Computed values

| Crystal | Space group | System | Method | Remark | Result |
|---|---|---|---|---|---|
| gas-phase electron-impact dissociative ionization e + CHFI2 → CHI2⁺ + F + 2e | - | - | B2GP-PLYP-D3(BJ)//ωB97X-D3(BJ) | this method's mean absolute error is over its lab check's limit | thermodynamic threshold (T = 0 K) 12.03 eV |
| TaSi2 | P6222 | Zn on Ta's site | r2SCAN | - | Zn Bader charge 0.47 e; local magnetic moment on Zn 0.0 μ_B; defect relaxation volume 0.7 Å³; nearest Zn–Si separation 2.58 Å; nearest Zn–Ta separation 3.21 Å |
| beta-Si3N4 | P63/m | C on Si's site next to Ti on Si's site, charge -2, C1 symmetry | PBEsol at r2SCAN's lattice | the ground state's spin is unsure; the defect has a further local mode, which wasn't calculated; further local modes may be missing | smallest bond length r(C–N) at the defect centre 1.411 Å |
| CuAl2 | I4/mcm | Br migration by the interstitial mechanism, in the fastest direction, along [001], under 1 bar of Br2, as if the solution stayed dilute and no compound formed | RPBE + harmonic transition-state theory on rescaled r2SCAN geometries and vibrations | not checked against measurements; the small cell strains the interstitial, raising its energy; the small cell strains the saddle, raising its energy; the whole cell distorts at a saddle, so it may depend much on the cell's size; one saddle of the network is mostly a move of host atoms, with an assumed prefactor; one hop wasn't confirmed by a DFT saddle, so a barrier may be higher | log10 P (permeability in atoms/m/s, T = 100 °C) -29.2; log10 P (permeability in atoms/m/s, T = 400 °C) -8.3; log10 P (permeability in atoms/m/s, T = 800 °C) 1.5 |
| hydroxylated α-Al2O3(0001), with 15.3 bridging OH per nm² | - | band of the bend of CH bonded to two C and Hf (mixed with the bend of OH bonded to two Al; the 6th highest in wavenumber of 8 such; one mode per cell) at the reacting site after the step O-H* + Hf(MeCp)2Me(OMe) → O-Hf(MeCp)2(OMe)* + CH4, 1.4 nm² cell | rev-vdW-DF2 | such values missed their lab check in r2SCAN+rVV10; the product may have lower forms | harm. freq. 872 cm⁻¹ |
| the gas-phase silylation Ni(acac)2 + SiH4 → Ni(SiH3)(acac) + Hacac | - | Hacac: acetylacetone (enol), acac: acetylacetonate | transition-state theory with Eckart tunneling on ωB97M-V//ωB97X-D3(BJ) (ωB97X-V for some structures) | not checked against measurements; a ground state's spin is unsure | base-10 logarithm of the limiting high-pressure rate constant k∞ in cm³ molecule⁻¹ s⁻¹ at 100 °C -33.4; base-10 logarithm of the limiting high-pressure rate constant k∞ in cm³ molecule⁻¹ s⁻¹ at 200 °C -29.1; base-10 logarithm of the limiting high-pressure rate constant k∞ in cm³ molecule⁻¹ s⁻¹ at 300 °C -26.2; base-10 logarithm of the limiting high-pressure rate constant k∞ in cm³ molecule⁻¹ s⁻¹ at 400 °C -24.2 |
| gas-phase dissociation Si(OH)(OMe)2⁺ → Si(OMe)2⁺ + OH | - | - | ωB97M-V//ωB97X-D3(BJ) | not checked against measurements | D(0 K) 5.65 eV |
| α-cristobalite SiO2(101) slab with single (Q3) silanols at a coverage of 4.9 nm⁻² | - | Si atom (in C2H6Si; bonded to 2 C, and to O of the surface) of the adsorbed product of the step O-SiMe2(NMe2)* + H → O-SiMe2* + HNMe2 (earlier: SiMe2(NMe2)2 binds at O-H and loses NMe2 as HNMe2), coverage 0.61 per nm² | HSE06 ΔSCF on r2SCAN+rVV10 geometries | not checked against measurements; the product may have lower forms | Si 2p3/2 binding energy shift with respect to Si bound to 2 N and 2 C in gas-phase bis(dimethylamino)dimethylsilane 1.06 eV |
| OH/H-terminated Si(100)-(2×1) (one of each per dimer, all OH on the same side of the dimer row) | - | F atom (in C4F5; bonded to C; F-C 1.36 Å) of reacted hexafluorobutadiene (split into C4F5 (on Si) and F (on Si)), coverage 0.85 per nm² | r2SCAN ΔSCF on r2SCAN+rVV10 geometries | its lab check passed, but had no case like this; other products may be lower | F 1s core-level binding energy (CLBE, from the surface's pre-adsorption vacuum level, aligned to one measured peak) 691.75 eV |
| reduced-density amorphous InGaZnO4 (ρ = 5.24 g cm⁻³) | - | O atom (bonded to 2 In and 2 Zn; 3.68 Å from the defect) at an O vacancy holding one H (charge +1; as H on metal; the missing O was bonded to 1 In, 1 Ga and 1 Zn; nearest metals Ga at 1.5 Å, Zn at 2.4 Å, In at 3.3 Å, Zn at 3.4 Å and Zn at 3.4 Å) | r2SCAN | such values missed their lab check; a learned potential made the glass | oxygen-17 quadrupolar coupling C_Q 2.51 MHz; ηQ 0.37 |
| gaseous V(OiPr)4 | - | - | ωB97M-V//PBE0-D3(BJ) | - | ground-spin-state multiplicity 2 |
| Si27C18O45H54 supercell representing low-k OSG (SiCOH) with 2 terminal methyls per 3 Si | - | reaction Si-CH3 + CH3OH → Si-OCH3 + CH4 of one molecule with one Si-CH3 bond, at the bond with the lowest transition state found | r2SCAN on r2SCAN+rVV10 geometries | barely checked against measurements; the glass is a bond-switching model; probably about 0.2 eV too low, to judge by coupled cluster on molecules | activation barrier ΔE‡ referenced to the molecule's most stable precursor state at the bond 2.00 eV |
| wurtzite Al0.67Sc0.33N:Ti with 6.25% cation-site substitution and 2.08% of cation sites vacant for charge compensation | - | stress-free, one quasi-random Al28Sc16Ti3N48 cell, single domain | PBEsol | not checked against measurements | elastic modulus C11 284 GPa; elastic modulus C12 160 GPa; elastic modulus C13 134 GPa; elastic modulus C33 142 GPa; elastic modulus C44 110 GPa |
| the aqueous cleavage of the Si-Cl bond of SiH(SiH3)2-Cl (a cluster model of silicon after a halogen's etch) by F⁻ | - | 3 further explicit waters, etchant at 1 mol/L, associative path | DLPNO-CCSD(T)/CBS//B3LYP-D4 plus ωB97M-V/SMD solvation | this method missed its lab check | free energy of the pre-reaction complex with respect to the isolated reactants at 25 °C 36.0 kJ mol⁻¹; Gibbs energy of the addition intermediate at 25 °C measured from the isolated reactants -26.4 kJ mol⁻¹; ΔG of the product complex vs. separated reactants (25 °C) -30.7 kJ mol⁻¹ |
| gaseous Mo(CO)3(PMe3) | - | name: tricarbonyl(trimethylphosphine)molybdenum | ωB97X-D3(BJ) | - | vibrational zero-point energy 3.834 eV |
| gas-phase ion-pair dissociation e⁻ + OsOCl4 → OsCl4⁺ + O⁻ + e⁻ | - | - | B2GP-PLYP-D3(BJ)//ωB97X-D3(BJ) | not checked against measurements | thermodynamic threshold (T = 0 K) 12.51 eV |